KCo₂Hg₉ intermetallic (P6/mmm), +2% axial strain in the [1-100] direction; PBE; average DOS within approximately ±0.4 eV of the Fermi level 0.730 states/eV per atom; spin polarization near the Fermi level -47.12 %; maximum atom-resolved spin moment 1.311 μB; E_strained − E_unstrained 0.724 meV/atom; uniaxial stress (tension positive) 0.436 GPa
Zn₂SSe (P3m1), +1.6% biaxial strain parallel to (0001), zero out-of-plane strain; PBEsol; orientationally averaged effective hole mass (harmonic average) 0.325 m_0; E_strained − E_unstrained 4.905 meV/atom; direction-averaged in-plane stress σip (positive for tension) 2.504 GPa
AgCuAu2Sn2 (Cmcm), +2.4% biaxial strain in the (001) plane; PBE; longest Sn bond length in the first coordination shell 3.233 Å; perpendicular strain ε⊥ along the (001) normal -2.709 %
PbMgSSe (Pmm2); HSE06; calculated lowest direct bandgap 2.445 eV
Mo3CrN4 (P-3m1); MACE-MPA-0 (machine-learned potential); volume per atom 9.6 Å³/atom
Cu2SSe (P-6m2), at 3 GPa; WC; volume per atom 17.8 Å³/atom
mercury zinc sulfide HgZn₃S₄ (Cm); PBE; conduction-band effective mass 0.13 m_0
LuLaTa2O8 (P2); MACE-MPA-0 (machine-learned potential); frequency of the lowest Γ-point optical mode (negative values denote imaginary frequencies) 16.62 cm⁻¹